Compound & Functional & Volume [Å3/atom] \\
\hline
α-CuI2O6 & r2SCAN+U & 15 \\